Task: estimate the GGA-PBEsol result for Co7 Fe2 Pt3 (Cm, no. 8) (under biaxial strain of -3% in the (001) plane).
Answer: cell volume per atom 11.5 Å³/atom

Task: estimate the PET-MAD-S 1.6+D3(BJ) (machine-learned potential) result for Rb2Na2Li2SbP (Pm).
Answer: incompressibility 17 GPa